First-principles data

DFT-r2SCAN gives Be(C) in AlCTi2 [P6_3/mmc] a partial charge on beryllium from Bader analysis of -0.88 e, an atomic magnetic moment of beryllium of 0 μ_B, a relaxation volume ΔV_rel of 8.3 Å³ and a minimum Be-Ti distance of 2.23 angstrom.